{"compound": "Mg1 O16 Ti8", "space_group": "P1", "method": "r2SCAN+U", "minimum titanium–oxygen bond distance d_min [Å]": 1.84, "minimum magnesium–oxygen bond distance d_min [Å]": 1.92}
{"compound": "Sr2Mg3Cd", "space_group": "R-3m", "method": "r²SCAN", "closest Mg–Mg contact distance [Å]": 3.17, "minimum magnesium–cadmium bond distance d_min [Å]": 3.18, "minimum strontium–cadmium bond distance d_min [Å]": 3.71}
{"compound": "La4 N5 Ta1", "space_group": "I4", "method": "r²SCAN", "formation energy per atom [eV/atom]": -1.50}
{"compound": "Ag1 Au3 Ga4 Y2", "space_group": "P-4m2", "method": "r²SCAN", "minimum gold–gallium bond distance d_min [Å]": 2.46, "minimum silver–gallium bond distance d_min [Å]": 2.59, "minimum yttrium–gallium bond distance d_min [Å]": 3.24}